DFT results

Our DFT code (r2SCAN) run on beryllium-doped GaAs with a dopant concentration of 10^16.4 cm⁻³, annealed at 400 °C after growth at 750 °C, an anion share of 0.5 and a hydrogen partial pressure of 10^−1 bar (remark: in holes, at the solubility limit) finished: log10 of the doping limit in cm⁻³ = 20.54
VASP (PBEsol) run on GaAs–AlAs alloy (25% AlAs) doped with Be to 10^18.8 cm⁻³, grown at 400 °C, anion share 0.55 and a hydrogen partial pressure of 10^−1 bar, with a post-growth anneal at 400 °C (remark: in holes, at the solubility limit) finished: log10 of the doping limit in cm⁻³ = 19.92
VASP (PBEsol with hybrid band edges) run on Ge:Ga ([Ga] = 10^19.75 cm⁻³) grown at 700 °C (remark: in holes, at the solubility limit) finished: log10 of the doping limit in cm⁻³ = 20.49
VASP (PBEsol with hybrid band edges) run on InP with a GaP content of 25% and zinc doping of 10^19.25 cm⁻³, for a growth temperature of 725 °C and an anion share of 0.7 (remark: in holes, at the solubility limit) finished: log10 of the doping limit in cm⁻³ = 18.11
Our DFT code (r2SCAN) run on WSe2, doped with 10^17.5 cm⁻³ As, grown at 1100 °C with anion share 0.12 and 10^0 bar of hydrogen (remark: in holes, at the solubility limit) finished: log10 of the doping limit in cm⁻³ = 20.21
Our DFT code (r2SCAN) run on crystal of ZnTe grown at anion share 0.2 and a temperature of 1000 °C, with arsenic doping of 10^17 per cm³ (remark: in holes, at the solubility limit) finished: log10 of the doping limit in cm⁻³ = 20.50
Our DFT code (r2SCAN) run on crystal of GaAs grown at anion share 0 and a temperature of 600 °C, with tin doping of 10^17 per cm³ (remark: in holes, at the solubility limit) finished: log10 of the doping limit in cm⁻³ = 17.62
Our DFT code (r2SCAN) run on Ge:Al ([Al] = 10^20.2 cm⁻³) grown at 600 °C (remark: in holes, at the solubility limit) finished: log10 of the doping limit in cm⁻³ = 20.62
Our DFT code (r2SCAN, Freysoldt) run on 30%-Al AlGaN with Si doping of 10^19/cm³ at a growth temperature of 750 °C and a relative chemical potential Δμ(N) of −1 eV (remark: the most electrons that any dose of the donor gives) finished: log10 of the doping limit in cm⁻³ = 19.77
Our DFT code (r2SCAN) run on AlAs with 20% InAs, doped with 10^19 cm⁻³ Cd and 10^18.7 cm⁻³ Te, grown at 900 °C with anion share 0.85 (remark: in holes, at the solubility limit) finished: log10 of the doping limit in cm⁻³ = 19.31
Our DFT code (r2SCAN) run on silicon–germanium containing 5% germanium and 10^15.4 zinc atoms/cm³, grown at 700 °C in a hydrogen ambient of 10^0 bar (remark: in holes, at the solubility limit) finished: log10 of the doping limit in cm⁻³ = 14.37
Our DFT code (r2SCAN) run on crystal of WSe₂ grown at anion share 0.6 and a temperature of 650 °C, with tantalum doping of 10^20.6 per cm³ (remark: in holes, at the solubility limit) finished: log10 of the doping limit in cm⁻³ = 20.64
Our DFT code (r2SCAN) run on crystal of CdTe grown at anion share 0.2 and a temperature of 420 °C, with arsenic doping of 10^17.4 per cm³ (remark: in holes, at the solubility limit) finished: log10 of the doping limit in cm⁻³ = 18.69
Our DFT code (r2SCAN) run on 4H-SiC, doped with 10^19.6 cm⁻³ Al, grown at 1950 °C with anion share 0.5 and 10^−1 bar of hydrogen (remark: hydrogen from H2 or its compound with the anion, whichever gives it the lower chemical potential; in holes, at the solubility limit) finished: log10 of the doping limit in cm⁻³ = 20.34
Our DFT code (r2SCAN) run on GaSb with a GaAs content of 46% and beryllium doping of 10^19.62 cm⁻³, for a growth temperature of 700 °C and an anion share of 0.59 (remark: in holes, at the solubility limit) finished: log10 of the doping limit in cm⁻³ = 20.54
VASP (PBEsol with hybrid band edges) run on BAs, doped with 10^19.6 cm⁻³ Ge, grown at 900 °C with anion share 0.35 (remark: in holes, at the solubility limit) finished: log10 of the doping limit in cm⁻³ = 17.99
VASP (PBEsol) run on zinc-doped GaAs with a dopant concentration of 10^15.15 cm⁻³, annealed at 475 °C after growth at 875 °C, an anion share of 0.3 and a hydrogen partial pressure of 10^−1 bar (remark: in holes, at the solubility limit) finished: log10 of the doping limit in cm⁻³ = 20.52
VASP (PBEsol with hybrid band edges) run on SnS with 50% SnSe, doped with 10^18.9 cm⁻³ Na, grown at 450 °C with anion share 1 (remark: in holes, at the solubility limit) finished: log10 of the doping limit in cm⁻³ = 20.03
VASP (PBEsol with hybrid band edges) run on zinc-doped GaSb with a dopant concentration of 10^20.7 cm⁻³, annealed at 400 °C after growth at 700 °C, an anion share of 0.75 and a hydrogen partial pressure of 10^−1 bar (remark: in holes, at the solubility limit) finished: log10 of the doping limit in cm⁻³ = 20.41
VASP (PBEsol with hybrid band edges) run on WS2, doped with 10^19.2 cm⁻³ Nb, grown at 1100 °C with anion share 0 (remark: in holes, at the solubility limit) finished: log10 of the doping limit in cm⁻³ = 19.21
Our DFT code (r2SCAN) run on crystal of GaSb grown at anion share 1 and a temperature of 700 °C, with beryllium doping of 10^17.8 per cm³ (remark: in holes, at the solubility limit) finished: log10 of the doping limit in cm⁻³ = 20.65
HSE (33% exact exchange) defect energies in mass action run on InP, doped with 10^16.5 cm⁻³ Be, grown at 1000 °C with anion share 0.93 (remark: in holes, at the solubility limit) finished: log10 of the doping limit in cm⁻³ = 17.02
HSE06 defect energies in mass action run on 4H-SiC, doped with 10^17 cm⁻³ Ga, grown at 1425 °C with anion share 0.8 (remark: in holes, at the solubility limit) finished: log10 of the doping limit in cm⁻³ = 16.18
VASP (PBEsol with hybrid band edges) run on 575 °C-grown Ge_(1−x)Si_x:Ga (x = 15%, Ga concentration 10^19.8 cm⁻³) (remark: in holes, at the solubility limit) finished: log10 of the doping limit in cm⁻³ = 20.20